Computed values

When conduction-band electrons in Mg2(BO3)F (#62) is calculated with r²SCAN + SOC, the (PF/τ)_max (300 K) is 2.9 ×10¹⁰ W/(m K² s), the (PF/τ)_max (600 K) is 8.1 ×10¹⁰ W/(m K² s) and the (PF/τ)_max (900 K) is 15 ×10¹⁰ W/(m K² s).
We ran DFT (r2SCAN) on BaPtTeO6 (#149) (remark: signs depend on the cell's orientation) and found that its r22 (electronic contribution) is -0.51 pm/V and its r41 (electronic contribution) is 0.00 pm/V.
We ran r²SCAN+rVV10 on Ca2P2Se6 (#148) (temperature: 300 K) and found that its force from third-order IFCs as % of that from second-order IFCs at classical thermal displacements is 17, its percentage contribution of four-phonon processes to the scattering of heat-carrying phonons is 14 and its off-diagonal contribution to lattice thermal conductivity in percent is 4.
We ran r²SCAN + SOC on hole transport in AgCdInSe3 (#8) (remark: The undoped crystal's own electrons and holes change the coefficient by 10 μV/K or more up to 10¹⁸ per cm³ at 300 K, up to 10¹⁹ at 600 K and up to 10²⁰ at 900 K, and the second set's often at heavier doping and lower temperature too. Those values, of which some even have their sign reversed, hang on the gap, and on giving electrons and holes the same relaxation time. r2SCAN usually makes a gap too narrow. HSE06 gives these bands a gap of 0.71 eV) and found that its Seebeck coefficient S at T = 900 K and doping concentration 1e+18 cm⁻³ is -76 μV/K, its Seebeck coefficient S at T = 900 K and doping concentration 1e+19 cm⁻³ is 23 μV/K, its Seebeck coefficient S at T = 900 K and doping concentration 1e+20 cm⁻³ is 239 μV/K and its Seebeck coefficient S at T = 900 K and doping concentration 1e+21 cm⁻³ is 87 μV/K.
We ran r²SCAN+rVV10 on TiSe3 (titanium triselenide) (#11) (temperature: 600 K) and found that its frequency ω at which the normalized cumulative κL reaches 50% is 51 cm⁻¹ and its frequency ω at which the normalized cumulative κL reaches 90% is 112 cm⁻¹.
When RbLuS2 (R-3m) (at 300 K) is calculated with r²SCAN+rVV10, the phononic part of the thermal conductivity for heat flow along the crystallographic a axis is 6.0 W m-1 K-1, the b-axis lattice thermal conductivity is 6.0 W m-1 K-1 and the c-axis phonon thermal conductivity kph is 3.3 W m-1 K-1.
We ran r²SCAN + SOC on Sr6Se5 (#12) (remark: The undoped crystal's own electrons and holes change the coefficient by 10 μV/K or more up to 10¹⁸ per cm³ at 300 K, up to 10²⁰ at 600 K and up to 10²⁰ at 900 K, and the second set's often at heavier doping and lower temperature too. Those values, of which some even have their sign reversed, hang on the gap, and on giving electrons and holes the same relaxation time. r2SCAN usually makes a gap too narrow. HSE06 gives these bands a gap of 0.71 eV) and found that its intrinsic Seebeck coefficient along the least conductive principal axis at 300 K is -648 μV/K, its intrinsic Seebeck coefficient along the least conductive principal axis at 600 K is -352 μV/K and its intrinsic Seebeck coefficient along the least conductive principal axis at 900 K is -261 μV/K.
When MgBeO2 (#33) is calculated with DFT (r2SCAN), the average Mg vibrational frequency ωav is 363 cm⁻¹, the average Be vibrational frequency ωav is 648 cm⁻¹ and the average O vibrational frequency ωav is 497 cm⁻¹.
When hole transport in Cu2Ga2TeSe3 (#5) is calculated with HSE06 + SOC, the (PF/τ)_max (300 K) is 7.2 ×10¹⁰ W/(m K² s), the (PF/τ)_max (600 K) is 27 ×10¹⁰ W/(m K² s) and the (PF/τ)_max (900 K) is 52 ×10¹⁰ W/(m K² s).
We ran r²SCAN and r²SCAN+rVV10 on Te2Se (#160) and found that its optical permittivity ε_opt is 22.4, its ε_ion is 66.9, its refraction index is 4.73, its birefringence δ is 1.589, its normal-incidence reflectivity from ε∞ is 0.424 and its optical polarizability is 19.4 Å³ per formula unit.
When CsVO2(SeO3) (#4) is calculated with DFT (r2SCAN) (remark: without LO-TO splitting), the highest Γ-point phonon frequency is 987 cm⁻¹.
We ran DFT (r2SCAN) on BaAl2O4 (barium aluminate) (#182) and found that its wavenumber of the most intense infrared band is 842 cm⁻¹, its integrated intensity of the strongest infrared absorption band is 1364 km/mol, its total IR intensity is 4232 km/mol and its frequency of the highest polar LO mode is 980 cm⁻¹.
When Ti2ZnO (#63) is calculated with DFT (r2SCAN), the enthalpy of formation is -1.47 eV atom⁻¹.
We ran HSE06 + SOC on conduction-band electrons in K3AlO3 (#12) and found that its Seebeck coefficient S at T = 300 K and doping concentration 1e+18 cm⁻³ is -392 μV/K, its Seebeck coefficient S at T = 300 K and doping concentration 1e+19 cm⁻³ is -202 μV/K and its Seebeck coefficient S at T = 300 K and doping concentration 1e+20 cm⁻³ is -63 μV/K.
When C14 TiZn2 (#194) is calculated with DFT (PBEsol), the ρa(300 K) is 44 micro-ohm cm and the c-axis resistivity at 300 K is 48 micro-ohm cm.
When InNb3O9 (#4) is calculated with DFT (r2SCAN), the electron polaron coupling constant α is 2.56, the conduction-band polaron binding energy is 195 meV, the m*_pol (electron) is 2.0 m_0 and the mean energy of the longitudinal polar phonons is 74 meV.